Simulation summary

With ωB97M-V//ωB97X-D3(BJ), we obtain for the gas-phase dissociative ionization e⁻ + GeCl3(OPh) → GeCl2(OPh)⁺ + Cl + 2 e⁻ (remark: not checked against measurements) a 0 K thermochemical limit for the reaction of 11.84 eV. Calculations on the gas-phase dissociative electron attachment e⁻ + ZnHPh → ZnH⁻ + Ph with B2GP-PLYP-D3(BJ)//ωB97X-D3(BJ) (remark: not checked against measurements) yield a 0 K thermochemical limit for the reaction of 2.85 eV. With PBE0-D3(BJ)//ωB97X-D3(BJ), we obtain for the gas-phase dissociative ionization e⁻ + WCp(CO) → WCp⁺ + CO + 2 e⁻ (remark: not checked against measurements; a ground state's spin is unsure) a 0 K thermochemical limit for the reaction of 8.79 eV. Calculations on the reaction SiFCl(g) + e⁻ → SiCl⁻(g) + F(g) with CCSD(T)//ωB97X-D3(BJ) (remark: not checked against measurements) yield a 0 K thermochemical limit for the reaction of 5.11 eV. Calculations on the gas-phase dissociative electron attachment e⁻ + SiF2ClI → SiF2I⁻ + Cl with PBE0-D3(BJ)//ωB97X-D3(BJ) (remark: not checked against measurements) yield a 0 K thermochemical limit for the reaction of 1.90 eV. With B2GP-PLYP-D3(BJ)//ωB97X-D3(BJ), we obtain for the gas-phase ion-pair formation e⁻ + MgH(tBu) → MgH⁻ + tBu⁺ + e⁻ (remark: not checked against measurements) a 0 K thermochemical limit for the reaction of 8.02 eV. Calculations on the process HfCl(g) + e⁻ → Hf⁺(g) + Cl(g) + 2e⁻ with ωB97M-V//ωB97X-D3(BJ) (remark: not checked against measurements; includes a large, rough spin-orbit shift; spin-contaminated; an atom's spin-orbit lowering may be too small) yield a 0 K thermochemical limit for the reaction of 11.53 eV. Calculations on the gas-phase dissociative electron attachment e⁻ + Ti(NH2)(NMe2) → Ti(NMe2)⁻ + NH2 with ωB97M-V//ωB97X-D3(BJ) (remark: not checked against measurements; a structure keeps a stray imaginary mode) yield a 0 K thermochemical limit for the reaction of 3.28 eV. Calculations on the gas-phase dissociative electron attachment e⁻ + SiCl3(acac) → SiCl3⁻ + acac (acac: acetylacetonato) with r2SCAN-D4//ωB97X-D3(BJ) (remark: not checked against measurements) yield a 0 K thermochemical limit for the reaction of 1.24 eV. Calculations on the reaction FeBr(CO)<sub>2</sub>(g) + e⁻ → Fe(CO)<sub>2</sub>⁻(g) + Br(g) with PBE0-D3(BJ)//ωB97X-D3(BJ) (remark: not checked against measurements; a ground state's spin is unsure) yield a 0 K thermochemical limit for the reaction of 2.67 eV. With CCSD(T)//ωB97X-D3(BJ), we obtain for dissociative electron capture by Re(OH)<sub>4</sub> in the gas phase giving Re(OH)<sub>3</sub> + OH⁻ (remark: not checked against measurements) a 0 K thermochemical limit for the reaction of 1.67 eV. With PBE0-D3(BJ)//ωB97X-D3(BJ), we obtain for the gas-phase dissociative electron attachment e⁻ + Ru(Me-amd)2(CO) → Ru(Me-amd)2⁻ + CO (Me-amd: N,N'-dimethylacetamidinato) (remark: not checked against measurements; the double hybrid and the other functionals disagree) a 0 K thermochemical limit for the reaction of 1.64 eV.